{"compound": "Cu native-oxide surrogate, Cu2O(100) with 5.6 bridging OH per square nanometer", "system": "reaction O-H* + HfCl4 → O-HfCl3* + HCl at a full inhibitor layer of bis(dimethylamino)dimethylsilane (bound by SiMe2(NMe2)2 + H* → SiC4H12N* + C2H7N; 1.4 per nm²), less one molecule per cell,, 1.43 nm² surface unit cell", "method": "HSE06-D3(BJ)//r2SCAN+rVV10", "remark": "not checked against measurements; from a constrained structure, not a true saddle; the true top may be higher", "E_TS relative to the separated reactants [eV]": -1.27, "activation energy from the adsorbed state [eV]": 0.74, "change in transition-state energy on inhibition, inhibited minus uninhibited, most favourable site on each surface [eV]": -0.35}
{"compound": "bare TiN(100) slab", "system": "reaction Mo(CO)6 → Mo(CO)5* + CO* at a full inhibitor layer of benzotriazole (bound by benzotriazole → C6H4N3* + ½ H2; 5.0 per nm²), less one molecule per cell,, 1.78 nm² surface unit cell", "method": "r2SCAN+rVV10", "remark": "not checked against measurements; a higher saddle may lie on the way", "E_TS relative to the separated reactants [eV]": 3.09, "activation energy from the adsorbed state [eV]": 3.48, "change in transition-state energy on inhibition, inhibited minus uninhibited, most favourable site on each surface [eV]": 4.18}